Simulation summary

According to ωB97X-D3(BJ), gaseous RhF(CO)2 (name: dicarbonylfluororhodium) has a distance between Rh and F of 1.902 angstrom, a shortest Rh–C bond length (central atom to ligand) of 1.816 angstrom, a max. central atom-ligand distance d(Rh-C) of 1.853 angstrom, a C–Rh–C interatomic angle of 87 deg, a smallest carbon–rhodium–fluorine angle of 104 deg and a largest C–Rh–F bond angle of 169 deg. At the ωB97X-D3(BJ) level, the RhF6 + HI → RhF5I + HF protolysis transition state in the gas phase (quartet path, step 2 of 2) shows an interatomic distance R(Rh-F) for the bond cleaved during the reaction of 2.51 angstrom, a Rh-F Mayer bond order (bond broken by the reaction) of 0.23, an interatomic distance R(H-I) for the bond cleaved during the reaction of 4.08 angstrom, a H-I Mayer bond order (bond broken by the reaction) of 0.00, a Rh–I distance (bond formed in the reaction) of 3.40 angstrom and a Rh-I MBO (bond formed on reaction) of 0.22. According to ωB97X-D3(BJ), gaseous RhF2⁻ (triplet, anion of: rhodium difluoride) has a distance between the central Rh atom and a coordinating F atom of 1.951 angstrom and a F–Rh–F interatomic angle of 180 deg. At the ωB97X-D3(BJ) level, the pre-reactive complex for gas-phase ligand exchange between RhF6 and AlH3 to form RhHF5 and AlH2F (quartet state) shows an interatomic distance R(Rh-F) for the bond cleaved during the reaction of 2.18 angstrom, a Rh-F Mayer bond order (bond broken by the reaction) of 0.28, an interatomic distance R(Al-H) for the bond cleaved during the reaction of 1.79 angstrom, an Al-H Mayer bond order (bond broken by the reaction) of 0.53, a Rh–H distance (bond formed in the reaction) of 4.14 angstrom and a Rh-H MBO (bond formed on reaction) of 0.00. According to ωB97X-D3(BJ), gaseous RhF(OH) (name: fluoro(hydroxo)rhodium) has a distance between Rh and F of 1.863 angstrom, a distance between Rh and O of 1.860 angstrom and a F–Rh–O angle of 178 deg.